Calculated properties

DFT-r2SCAN predicts that the (0001) facet of D019 MoCo3 in P6_3/mmc, #194 (8.2 Å thick film) (remark: doubtful) has a net magnetization of 0.58 μB per atom. DFT-PBE predicts that TiVO4 in I-4m2 has a net magnetization of 0.16 μB per atom. HSEsol gives ordered Cu2MnSi0.5Ge0.5S4 in Pm, #6 a net magnetization of 0.62 μB per atom. DFT-r2SCAN gives the (100) facet of FeMoAs2 in Pmn2_1, #31 (10.0 Å thick film) a net magnetization of 0.67 μB per atom. DFT-PBE gives the (110) facet of CoNiSi2 in Pmm2, #25 (4.4 Å thick film) a net magnetization of 0.00 μB per atom. DFT-PBEsol gives the (11-20) facet of CrFeSeTe in P3m1, #156 (7.7 Å thick film) a net magnetization of 1.16 μB per atom. DFT-PBE predicts that KFe2As2 in I4/mmm, #139 has a net magnetization of 0.31 μB per atom. DFT-PBEsol gives the (110) surface of CoAgAl2 in P4/mmm (8.0 Å film) a net magnetization of 0.01 μB per atom. DFT-PBE predicts that ordered Al0.5In0.5GaCuO4 in Pm, #6 has a net magnetization of 0.14 μB per atom. DFT-PBE predicts that the (10-11) surface of Ni2Cu3 in R-3m (4.4 Å film) has a net magnetization of 0.18 μB per atom. DFT-PBE predicts that the (0001) facet of hcp Ni (10.2 Å thick film) (remark: doubtful) has a net magnetization of 0.61 μB per atom. DFT-PBEsol gives the (110) facet of Fe3NiB2 in Fmm2, #42 (3.6 Å thick film) a net magnetization of 1.10 μB per atom. DFT-PBE gives the (0001) surface of Fe3Sn in P63/mmc (8.5 Å film) a net magnetization of 1.75 μB per atom. rev-vdW-DF2 predicts that a two-dimensional (2D) nanosheet of FeNi2Br6 in C2/m, #12 (1L) has a net magnetization of 0.89 μB per atom. rev-vdW-DF2 gives CrNbSe4 in Pmn2_1, #31 a net magnetization of 0.41 μB per atom. DFT-PBEsol gives the (0001) surface of ilmenite NiTiO3 in R-3 (13.6 Å film) a net magnetization of 0.39 μB per atom. PW91+U predicts that a two-dimensional (2D) nanosheet of CrSBr in Pmmn, #59 (N = 2 layers) has a net magnetization of 1.00 μB per atom. DFT-PBE gives ordered Sr3Mg0.5Cd0.5IrO6 in R32, #155 a net magnetization of 0.09 μB per atom. PW91 gives a slab model of the (010) surface of CoFe (approx. thickness: 10 Å, orientation: {110} (parent cubic basis), substitution: Ru for outermost Fe) a net magnetization of 1.82 μB per atom. r2SCAN+rVV10 gives the (110) facet of VNbO4 in I4_1md, #109 (7.0 Å thick film) a net magnetization of 0.33 μB per atom. DFT-PBE gives the (111) facet of Cu3Au-type MnNi3 (4.1 Å thick film) a net magnetization of 1.40 μB per atom. DFT-r2SCAN gives the (001) facet of RhCo in C2/m, #12 (15.8 Å thick film) a net magnetization of 1.38 μB per atom. DFT-PBE predicts that the (11-20) facet of NiFe in P-6m2, #187 (7.4 Å thick film) has a net magnetization of 1.72 μB per atom. r2SCAN+rVV10 predicts that a two-dimensional (2D) nanosheet of MnP2SnS6 in C2, #5 (N = 2 layers) has a net magnetization of 0.50 μB per atom. DFT-r2SCAN predicts that the (001) facet of Co2NiCu2 in Immm, #71 (6.2 Å thick film) has a net magnetization of 0.92 μB per atom. DFT-r2SCAN predicts that ThMn2Ge2 in I4/mmm, #139 (remark: doubtful: the result may owe much to the strain of another method's geometry) has a net magnetization of 1.26 μB per atom. DFT-PBEsol predicts that the (0001) surface of hexagonal Gd2O3 in P-3m1 (5.8 Å film) has a net magnetization of 2.80 μB per atom. PBE+U gives BiCrO3 in R32 a net magnetization of 0.60 μB per atom. When BiCrO3 (C2/c) is measured, the saturation moment per atom is 0.01 μB (in a saturating field, approximate weak net moment of antiferromagnet, below 120 K). DFT (LDA) gives Ge2RhVTe6 in R3, #146 a net magnetization of 0.21 μB per atom. r2SCAN+rVV10 predicts that Fe2CoNi in Cm, #8 has a net magnetization of 2.04 μB per atom. DFT-PBEsol gives MoMn in Cmmm a net magnetization of 0.72 μB per atom. DFT-PBEsol gives CoRhAg2Cu4 in P4/nmm, #129 a net magnetization of 0.21 μB per atom.